Computed values

Formula; Space group; Case; Method; Result
WTe2 (tungsten ditelluride); -; two-dimensional crystal, under an in-plane biaxial strain of +0.75%; PW91; mean density of states in a window of roughly ±0.2 eV centred on EF 0.158 states/eV per atom
Co2 Ir1 Ta1; P4/mmm, tetragonal; under +3.38% shear between [110] and [001]; LDA; "mean density of states in a window of roughly ±0.2 eV centred on EF 0.885 states/eV per atom; average Fermi velocity 2.928 10⁵ m/s"
Ge1 Si1 W1; I4mm, tetragonal; +1.5% biaxial strain in (001), no Poisson relaxation; revPBE; "mean density of states in a window of roughly ±0.2 eV centred on EF 0.176 states/eV per atom; average Fermi velocity 4.512 10⁵ m/s; elastic strain energy 9.114 meV/atom; direction-averaged in-plane stress σip (positive for tension) 6.480 GPa"
O2 Pb1 Se1 Sn1; I4mm, tetragonal; -; PBEsol; mean density of states in a window of roughly ±0.2 eV centred on EF 0.407 states/eV per atom
Co3 Ge1 Si2 Ti3; P-6, hexagonal; -; PBEsol; "mean density of states in a window of roughly ±0.2 eV centred on EF 0.780 states/eV per atom; maximum spin magnetic moment on a single atom 0.000 μB"
Fe3 Pd2; P4/mmm, tetragonal; using the Fe3Ni2 cell parameters; PBE; "mean density of states in a window of roughly ±0.2 eV centred on EF 0.782 states/eV per atom; spin polarization P close to the Fermi level 0.17 %; maximum spin magnetic moment on a single atom 2.724 μB"
C1 Hf1 Mo1 N1; P3m1, trigonal; -; LAK; "mean density of states in a window of roughly ±0.2 eV centred on EF 0.362 states/eV per atom; average Fermi velocity 3.557 10⁵ m/s"
Pt4GeSi3; R3m; -; PBE; mean density of states in a window of roughly ±0.2 eV centred on EF 0.216 states/eV per atom